First-principles data

Task: estimate the PET-OMAD-S (machine-learned potential) result for ordered Sn0.1Ge0.9 (Cm, no. 8).
Answer: mean atomic volume 23.9 Å^3/atom

Task: estimate the rigid-ion Morse (force field) result for ordered Sn0.5Ge0.25Si0.25O2 (Cmmm, no. 65) (-0.5% biaxial strain in the (010) plane).
Answer: total energy per atom referenced to zero strain 1.104 meV per atom and average in-plane stress (tensile positive) -3.454 GPa

Task: estimate the LDA+SOC result for rock-salt TiN (Fm-3m).
Answer: mean density of states in a window of roughly ±0.2 eV centred on EF 0.404 states/eV per atom and avg. Fermi velocity vF 7.284 10⁵ m/s

Q: What does DFT (PBEsol) give for TiPd3Al2 (P-3m1, no. 164) (on the lattice of TiNi3Al2)?
A: The average nearest-neighbour interatomic distance is 2.499 Å and the average distance from the Pd site to its first coordination shell is 2.636 Å.

Q: What does GFN1-xTB (tight binding) give for ordered In0.5Al0.5P (P3m1, no. 156) (P3m1 order with 33% unlike pairs)?
A: The energy per atom referenced to the P3m1-ordered phase with 17% unlike pairs is -62.81 meV per atom.

Q: What does DFT (r2SCAN) give for cubic CsO4Cl (F-43m, no. 216) (+0.5% uniaxial strain along [110]) (remark: doubtful)?
A: The hole conductivity effective mass (directional harmonic mean) is 3.634 m_0.

Q: What does PET-OMat-S (machine-learned potential) give for TaMo2N3 (P-3m1, no. 164) (-1.5% biaxial strain in the (10-10) plane)?
A: The mean atomic volume is 10.2 Å^3/atom.

Q: What does DFT (PBEsol) give for a sheet of Sn2Ge2S4TeSe3?
A: The lattice constant a is 7.153 Å, the lattice constant b is 12.70 Å, the average nearest-neighbour interatomic distance is 2.530 Å, the thickness between the outermost atoms is 3.328 Å and the longest Ge–X distance (X = first-shell neighbor) is 2.734 Å.

Q: What does PBEsol0 give for Y2GeSiO7 (Cm, no. 8)?
A: The calculated electronic band gap is 6.75 eV.

Q: What does MEAM (force field) give for FeCoNi6 (P4/mmm, no. 123)?
A: The elastic tensor component C44 is 115.8 GPa, the ν (Hill average) is 0.292, the speed of sound (longitudinal, polycrystalline) is 5.981 km s⁻¹, the shear sound speed (polycrystalline) is 3.240 km s⁻¹ and the Debye temperature from elastic constants is 482.3 K.

Q: What does DFT (PBEsol) give for Sr3ReH7 (P63/mmc)?
A: The density ρ is 4.588 g/cm3, the average nearest-neighbour interatomic distance is 2.034 Å, the lattice constant a is 5.436 Å, the c-axis lattice parameter is 12.90 Å and the average distance from the Sr site to its first coordination shell is 2.631 Å.

Experiment gives SiC (phase not stated) a formation enthalpy of -65.3 kJ/mol (298 K, marked uncertain).
Task: estimate the PET-OMAD-S (machine-learned potential) result for silicon carbide (P6_3/mmc, no. 194).
Answer: formation energy 0.45 eV/atom

Q: What does DFT (PBEsol) give for CuSn2 (Cmmm)?
A: The mean density of states in a window of roughly ±0.2 eV centred on EF is 0.442 states/eV per atom.

Q: What does PET-OMAD-S (machine-learned potential) give for TiNbGe2 (Cmmm) (at 5 GPa)?
A: The mean atomic volume is 15.5 Å^3/atom.

Task: estimate the r2SCAN+D3(BJ) result for C (Fd-3m) (-0.5% biaxial strain in the (111) plane).
Answer: softest optical mode frequency at q = 0 (negative if unstable) 1334 1/cm

Q: What does DFT (LDA) give for TiMoTe4 (P21/m) (-1.5% biaxial strain in the (001) plane)?
A: The mean atomic volume is 24.6 Å^3/atom.